Calculated properties

DFT (PBEsol) predicts that CdSn2S3 (space group I4/mmm, No. 139) has a DOS within ~0.4 eV of E_F of 0.101 states/eV per atom.
DFT-LDA gives Hg2CdZn3O6 (space group Cm, No. 8) (remark: doubtful: it includes the strain energy of another functional's geometry) a mixing energy relative to Cd2HgO3 and Zn2HgO3 in the R-3m structure of 20.85 meV/atom.
r2SCAN meta-GGA gives the neutral point defect In(Sc) in InCuSc (space group P31m, No. 157) (27 atoms per supercell) a mean outward displacement of first-shell atoms from the defect site of 0.033 angstrom and a max. displacement of host atoms of 0.149 angstrom.
DFT-LDA gives the neutral point defect Zn(Au) (site 2 of 6) in Zn2Au10Sr (space group P-1, No. 2) (vs. pure elements, 26 atoms/cell) (remark: doubtful: it includes the strain energy of another functional's geometry) an energy of formation of -0.37 eV.
HSE03 gives an Al2CuPd6(001) slab (space group Fmmm, No. 69) (6.1 Å thick) a vacuum work function of 4.72 eV.
v2-sregTM gives a (010)-cut slab of SnBa3Cl2 (≈10-Å-thick layer with the outermost Ba substituted by Pb, indices in the ordered crystal's lattice basis) a DOS within ~0.2 eV of E_F of 0.302 states/eV per atom.
HSE06 hybrid DFT gives a (010)-cut slab of Pd4InSb3 (≈11-Å-thick layer with the outermost Sb substituted by As, indices in the ordered crystal's lattice basis) a calculated E_g of 0.00 eV.
MACE-MPA-0 (machine-learned potential) gives CoUSr2O6 (space group Fm-3m, No. 225) a V/N of 14.4 Å3/atom.